Computed values

InGaZnO4 with an amorphous structure, O atom (neighbours Ga at 1.85 Å (which has 4 O), Ga at 1.86 Å (4 O), Zn at 2.00 Å (4 O); 2.83 Å from the defect) at an O vacancy (charge +2; the missing O was bonded to 1 In and 2 Ga; nearest metals In at 2.1 Å, Ga at 2.6 Å, Ga at 2.7 Å, Ga at 2.8 Å and Zn at 3.0 Å), smeared by 1 eV, energy axis anchored to the peak position measured for ZnO by r2SCAN with a full core hole (remark: such values missed their lab check; a learned potential made the glass; includes a lasting rearrangement of the glass) → O K-edge absorption onset at a cross section of 0.25 Mb 532.55 eV, O K-edge XAS centroid (528–548 eV) 538.60 eV, O K-edge XAS peak position (1st of 3 peaks) 535.7 eV, energy of the 2nd of 3 peaks in the O K-edge XANES 540.6 eV, O K-edge XANES peak position (peak 3 of 3) 544.8 eV
an adlayer of cymene on Ru(10-15), 1.69 nm² cell, cymene: p-cymene by rev-vdW-DF2 → work function of the adsorbate-covered surface at 0.6 per nm² 4.07 eV, mean Bader charge per adsorbate at 0.6 per nm² -0.21 e, work function of the adsorbate-covered surface at 1.2 per nm² 3.73 eV, mean Bader charge per adsorbate at 1.2 per nm² -0.33 e, work function of the adsorbate-covered surface at 1.8 per nm² 3.48 eV, mean Bader charge per adsorbate at 1.8 per nm² -0.55 e
OH-terminated amorphous HfO2 (6.7 OH nm⁻²), reaction Hthd → thd* + H* (by O-H scission; Hthd = 2,2,6,6-tetramethyl-3,5-heptanedione (enol)), supercell area of 2.39 nm² by r2SCAN+rVV10 (remark: one patch of a glass that a learned potential made; other bonds change too) → H-O distance of the bond formed in the reaction, in the product geometry 1.01 Å, O-Hf distance of the bond formed in the reaction, in the product geometry 2.20 Å
silanol-terminated alpha-cristobalite SiO2 (101) surface, 4.9 OH nm⁻², all single silanols, etch step (*O)3Si(OH) + HF(g) + MeOH(g) → (*O)3SiF + CH3OH(g) + H2O(g) (HF replacing OH, with MeOH as the proton's relay), cell area 1.63 nm² by ωB97M-V//r2SCAN+rVV10 with a CCSD(T) cluster correction (remark: not checked against measurements) → total co-adsorption energy of the two molecules in the initial state, negative for binding -1.28 eV, ΔE_rxn (separated reactants → separated products) -0.33 eV, energy of reaction from the isolated reactants to the adsorbed products, without desorption -1.35 eV, combined desorption energy of the two gas-phase products 1.02 eV
the reaction cyclo[C(CH2CH3)CHCH(O)CHCHCH]* → cyclo[C(CHCH3)CHCH(O)CHCHCH]* + H* on Mo(111) by harmonic transition-state theory on RPBE//rev-vdW-DF2 → log10 of the forward rate constant in s⁻¹ at 200 °C 11.1, log10 of the forward rate constant in s⁻¹ at 300 °C 11.4, log10 of the forward rate constant in s⁻¹ at 400 °C 11.6, log10 of the site-normalized backward rate constant in s⁻¹ at unit coverages, 300 °C 9.0
the reaction WOF3* → WOF2* + F* on W(110) by harmonic transition-state theory on RPBE//rev-vdW-DF2 → log10 of the forward rate constant in s⁻¹ at 200 °C 5.0, log10 of the forward rate constant in s⁻¹ at 300 °C 6.4, log10 of the forward rate constant in s⁻¹ at 400 °C 7.4, log10 of the site-normalized backward rate constant in s⁻¹ at unit coverages, 300 °C 6.9
clean TiN(100) surface, surface Ti atom (bonded to 5 N, and to N of the adsorbate; 0.1 Å below the adsorbate-free surface's top heavy atom) beside intact adsorbed aniline, adsorption density 0.86 nm⁻² by r2SCAN on r2SCAN+rVV10 geometries → ground-state partial charge on Ti from Bader analysis 1.84 e, Ti Bader charge (core-hole state, incl. hole charge) 1.47 e
negative-ion formation pathway Bi(SiH3) + e⁻ → SiH3⁻ + Bi in the gas phase by PBE0-D3(BJ)//ωB97X-D3(BJ) (remark: not checked against measurements) → thermodynamic threshold (T = 0 K) 0.73 eV